## near-interface V_O, monoclinic HfO2(001) on amorphous SiO2, interface 1, depth 2.0 Å into a-SiO2, 2 silicon neighbors
HISS results
remark: one site in one model; a metastable level in HSE06; a nearby site is lower; a lower state of another sort isn't counted; the same calculation in HSE06 missed its lab check
CTL (+1/0) relative to the m-HfO2 VBM: 4.87 eV